Calculations on the Al_Y-v_Y complex in cubic yttrium sesquioxide (charge -3, on the Y site with 6 O at 2.28 Å and the Y site with 6 O at 2.25 to 2.33 Å, atom: Al with 4 O at 1.77 to 1.87 Å, part of the defect) with HSE06 ΔSCF on r2SCAN geometries (remark: such values missed their lab check, which had only other elements) yield an Al 2p core-level binding energy shift relative to substitutional Al on the Y site in charge state 0 of -1.15 eV.

Calculations on the Mo recoil in MoS2 (moly disulfide) (2H, PKA with 6 S neighbours, 150 atoms, T = 0 K, r2SCAN+rVV10 lattice, ≈3° from the reverse of one bond vector, 42° from the closest bond vector, θc = 47°, passing 1.3 Å from the S atom 3.8 Å ahead) with r2SCAN molecular dynamics yield a maximum PKA displacement at a recoil energy of 27.1 eV of 4.60 Å and a maximum PKA displacement at a recoil energy of 29.7 eV of 4.68 Å.

With TASK, we obtain for a Ga DB (3 N back-bonds) with Si on the Ga site, SiO2 on polar Al0.25Ga0.75N, near-interface (cation-polar (0001) Al0.25Ga0.75N/SiO2 interface #1, site 0.5 Å into Al0.25Ga0.75N) (remark: one site in one model; a metastable level in HSE06; the carrier is trapped on other atoms nearby; the same calculation in HSE06 missed its lab check) a 0/-1 trap level above the Al0.25Ga0.75N valence band edge of 3.25 eV.

With ωB97M-V//ωB97X-D3(BJ), we obtain for gaseous W(CO)5(PH3) (name: pentacarbonyl(phosphine)tungsten) (remark: not checked against measurements) an adiabatic electron affinity for forming the anion as weakly bound fragments of 0.54 eV and a VDE (fragmented anion, loosely held together) of 2.13 eV.